| compound | space group | system | experiment | theory | remark | result |
|---|---|---|---|---|---|---|
| high quartz (SiO2) | - | +4.5% uniaxial strain along [1-100], other dimensions held | unstrained SiO2 (quartz, P3121): band gap 9.0 eV (approximate) | PBE0@PBE | - | calculated band gap 8.02 eV |
| PbCo2ZrO6 (lead cobalt zirconium oxide) | P4/mmm | on the lattice of BaCo2ZrO6 | - | PBE+U | doubtful | density of states within about 0.2 eV of the Fermi level 0.122 states/eV per atom; spin polarisation near the Fermi level 97.71 %; largest spin moment on one atom 1.999 μB |